{"compound": "CrCp2 adsorbed on α-cristobalite SiO2(101) with 4.9 single silanols per nm²", "system": "coverage 0.61 per nm², intact", "method": "HSE06-D3//r2SCAN+rVV10", "remark": "the same calculation in r2SCAN+rVV10 missed its lab check", "ΔE_ads (negative means binding) [eV]": -0.79}
{"compound": "InGaZnO₄ (amorphous, quench rate = 270 K/ps)", "system": "Zn atom (neighbours O at 1.82, 1.87 and 1.99 Å; nearest metal Zn at 2.90 Å; 2.66 Å from the defect) at interstitial H (charge +1; as a hydroxyl; nearest metals Zn at 2.3 Å, In at 2.6 Å, Ga at 2.6 Å, Zn at 2.7 Å and In at 3.0 Å)", "method": "LAK on r2SCAN geometries", "remark": "such values missed their lab check; a learned potential made the glass", "C_Q (e²qQ/h) of ⁶⁷Zn [MHz]": 52.8, "quadrupole asymmetry parameter η": 0.66}
{"compound": "acetylacetone (enol) adsorbed on amorphous HfO2 with 6.7 OH per nm²", "system": "coverage 0.84 per nm², intact", "method": "ωB97M-V//r2SCAN+rVV10", "remark": "not checked against measurements; one small patch, and a learned potential made the glass", "ΔE_ads (negative means binding) [eV]": -1.53}
{"compound": "bare hexagonal La2O3(0001)", "system": "reaction La* + NbF5(g) → [1 Nb in La's place, with 2 F adsorbed]* + LaF3(g) at a top La atom (originally bonded to 6 O), 1.20 nm² cell", "method": "RPBE//r2SCAN+rVV10", "remark": "not checked against measurements", "reaction energy ΔE of the surface conversion [eV]": -2.02}
{"compound": "pseudomorphic V on bare cubic TaN(100)", "method": "r2SCAN+rVV10", "remark": "this method missed its lab check on wetting; includes a change of the substrate itself; a soft, vacancy-free slab, unlike the real crystal; the slab's layers can slide, which moves energies by 0.2 eV", "energy cost per atom of growing monolayer 3 from strain-free bulk metal [eV]": -0.15}
{"compound": "Ru(0001) (clean surface)", "system": "reaction Hhfac → C5HF6O2* + H* (by C-H scission; Hhfac = hexafluoroacetylacetone (enol)), 1.01 nm² cell", "method": "optB88-vdW//r2SCAN+rVV10", "remark": "not checked against measurements", "ΔEr for forming the adsorbed products from the non-interacting reactants [eV]": -2.10}
{"compound": "amorphous TiO₂ with 4.1 OH/nm²", "system": "tetrakis(dimethylamido)titanium adsorbed on a full inhibitor layer of aniline (bound by aniline + OH* → C6H6N* + H2O; 2.7 per nm²), less one molecule per cell,, 1.46 nm² cell", "method": "r2SCAN+rVV10", "remark": "not checked against measurements; one patch of a glass that a learned potential made", "molecular ΔE_ads (negative for binding) [eV]": -1.55}
{"compound": "amorphous Al₂O₃ with 7.2 OH/nm²", "system": "reaction O-H* + MoF6 → O-MoF5* + HF at a full inhibitor layer of acetic acid (bound by AcOH + OH* → C2H3O2* + H2O; 5.4 per nm²), 1.11 nm² cell", "method": "optB88-vdW//r2SCAN+rVV10", "remark": "not checked against measurements; from a constrained structure, not a true saddle; its electronic state is in doubt; one patch of a glass that a learned potential made; the constraint may raise the top; the reference layer relaxed to a lower form; the slab has a lower form; the true top may be higher", "ΔETS (vs. separated reactants) [eV]": 2.30, "activation energy from the adsorbed state [eV]": 2.85, "shift of the transition-state energy by the inhibitor, inhibited less uninhibited surface, each at its best site [eV]": 3.23}
{"compound": "transfer of one oxygen atom from adsorbed MoO(NH₂) to the Mo/N-terminated β-Mo₂N(001) surface to leave adsorbed Mo(NH₂)", "method": "harmonic transition-state theory on optB88-vdW//rev-vdW-DF2", "remark": "the same calculation in rev-vdW-DF2 missed its lab check on barriers", "log10(kf/s⁻¹) at 200 °C": -5.5, "log10(kf/s⁻¹) at 300 °C": -2.2, "log10(kf/s⁻¹) at 400 °C": 0.1, "log10 of the reverse reaction rate per site in s⁻¹ at unit coverages and 300 °C": 10.5}
{"compound": "gaseous SiH3(hmds)", "system": "name: (bis(trimethylsilyl)amino)silane", "method": "binary-encounter-Bethe (BEB) theory on Hartree-Fock orbitals with an ωB97M-V threshold", "remark": "not checked against measurements", "Maxwellian electron-impact ionization rate coefficient at Te = 2 eV [m³/s]": 5.2e-16, "Maxwellian electron-impact ionization rate coefficient at Te = 3 eV [m³/s]": 4.7e-15, "Maxwellian electron-impact ionization rate coefficient at Te = 5 eV [m³/s]": 3.4e-14, "Maxwellian electron-impact ionization rate coefficient at Te = 10 eV [m³/s]": 1.9e-13}
{"compound": "diamond cubic elemental silicon", "system": "point defect Sn(Si)", "method": "HSE06", "only stable charge state [e]": 0.00}
{"compound": "diamond-cubic germanium", "system": "point defect N(Ge), at the measured lattice, charge 0, spin 1/2, about C3v symmetry, nucleus: N with 4 Ge at 2.10 to 2.13 Å, part of the defect, 2.12 Å from the atom with the most spin", "method": "HSE06", "remark": "probably depends on the cell's size; sensitive to the k-mesh", "principal component of A(¹⁴N) with the smallest absolute value [MHz]": 193, "¹⁴N A-tensor eigenvalue of intermediate magnitude [MHz]": 193, "largest-magnitude principal value of the ¹⁴N hyperfine tensor [MHz]": 195, "core polarisation term of the ¹⁴N isotropic HFCC [MHz]": 5.72}